First-principles data

With PET-OMat-S (machine-learned potential), we obtain for cubic VFeSb a softest optical mode frequency at q = 0 (negative if unstable) of 220.6 cm^-1.